DFT results

SnBa2 (Pnma), Gd incorporated on the Ba sublattice, site 4c at 0.15 0.25 0.58, in the growth that favours it most by r²SCAN with HSE06 band edges (remark: further charges may be stable) → defect formation energy ΔH_D,q (q = +1, E_F = E_V) -0.02 eV, defect formation energy ΔH_D,q (q = 0, E_F = E_V) 0.34 eV
β-barium orthotitanate, native O interstitial, in the growth that favours it most by r²SCAN with HSE06 band edges → defect formation energy ΔH_D,q (q = +2, E_F = E_V) 0.38 eV
Hf3SiO8 (I-42m), Mn on Hf's site, site 4d at 0 0.5 0.25, in the growth that favours it most by r²SCAN with HSE06 band edges → defect formation energy ΔH_D,q (q = -3, E_F = E_V) 13.39 eV
SrZnO2 (Pnma), Cl on O's site, site 4c at 0.26 0.25 0.46, in the growth that favours it most by r²SCAN with HSE06 band edges → defect formation energy ΔH_D,q (q = +1, E_F = E_V) -1.25 eV
cadmium(II) oxide (Fm-3m), H at an interstitial site, in the growth that favours it most by r²SCAN with HSE06 band edges → defect formation energy ΔH_D,q (q = +1, E_F = E_V) -0.71 eV, defect formation energy ΔH_D,q (q = 0, E_F = E_V) 0.18 eV
α-TiY2O5, antisite Ti on the Y sublattice, site 4c at 0.14 0.25 0.56, in the growth that favours it most by r²SCAN with HSE06 band edges → defect formation energy ΔH_D,q (q = -1, E_F = E_V) 5.92 eV
CuPdSbS3 (P212121), Gd on Pd's site, in the growth that favours it most by r²SCAN with HSE06 band edges (remark: further charges may be stable) → defect formation energy ΔH_D,q (q = +1, E_F = E_V) 1.37 eV
Ti3GeO8 (C222), N on O's site, site 4g at 0 0.2 0, in the growth that favours it most by r²SCAN with HSE06 band edges → defect formation energy ΔH_D,q (q = +2, E_F = E_V) -0.46 eV
lithium tantalate (Pnma), Ti incorporated on the Ta sublattice, in the growth that favours it most by r²SCAN with HSE06 band edges → defect formation energy ΔH_D,q (q = 0, E_F = E_V) 1.77 eV, defect formation energy ΔH_D,q (q = -1, E_F = E_V) 2.63 eV
Ba4Sb6O19 (I23), Cl incorporated on the O sublattice, site 2a at 0 0 0, in the growth that favours it most by r²SCAN with HSE06 band edges (remark: further charges may be stable) → defect formation energy ΔH_D,q (q = 0, E_F = E_V) 0.73 eV
zinc gallate (Imma), Cl incorporated on the O sublattice, site 8i at 0.24 0.25 1.0, in the growth that favours it most by r²SCAN with HSE06 band edges (remark: further charges may be stable) → defect formation energy ΔH_D,q (q = +1, E_F = E_V) -0.62 eV
ordered Hf0.5Ti0.5O2 (P-1), antisite Hf on the Ti sublattice, in the growth that favours it most by r²SCAN with HSE06 band edges (remark: further charges may be stable) → defect formation energy ΔH_D,q (q = 0, E_F = E_V) 0.37 eV